Simulation summary

Sr2NiRh (space group No. 160); r²SCAN; −ΔE_rxn for N2 uptake: 3.37 eV per molecule; relative mass taken up as N2 in the first step: 5.2 %